| Crystal | Symmetry | Method | Result |
|---|---|---|---|
| C8H8BrNO4S | P-1 | r2SCAN+rVV10 | electrons per atom (filled shells, C 2p) 2.7; band centre from the valence band top (filled shells, C 2p) -4.80 eV; electrons per atom (filled shells, H 1s) 0.6; band centre from the valence band top (filled shells, H 1s) -5.95 eV; electrons per atom (filled shells, O 2p) 4.7; band centre from the valence band top (filled shells, O 2p) -3.70 eV |
| Sn$_{2}$Ga$_{5}$In$_{4}$ | P2/m, #10 | r2SCAN meta-GGA | electrons per atom (filled shells, Ga 4p) 2.0; band centre from the Fermi level (filled shells, Ga 4p) -3.85 eV; electrons per atom (filled shells, Sn 5s) 1.5; band centre from the Fermi level (filled shells, Sn 5s) -6.62 eV; electrons per atom (filled shells, Sn 5p) 2.3; band centre from the Fermi level (filled shells, Sn 5p) -3.07 eV |
| Ca2Ge2Bi | Cmmm | r2SCAN+rVV10 | electrons per atom (filled shells, Ge 4s) 1.5; band centre from the Fermi level (filled shells, Ge 4s) -8.81 eV; electrons per atom (filled shells, Ge 4p) 3.3; band centre from the Fermi level (filled shells, Ge 4p) -3.07 eV; electrons per atom (filled shells, Bi 6s) 1.9; band centre from the Fermi level (filled shells, Bi 6s) -10.96 eV |
| Al$_{3}$Sc$_{2}$Y$_{3}$ | Immm, #71 | r2SCAN meta-GGA | electrons per atom (filled shells, Y 4d) 2.2; band centre from the Fermi level (filled shells, Y 4d) -1.73 eV; electrons per atom (filled shells, Sc 3d) 1.8; band centre from the Fermi level (filled shells, Sc 3d) -0.94 eV; electrons per atom (filled shells, Al 3p) 2.3; band centre from the Fermi level (filled shells, Al 3p) -1.97 eV |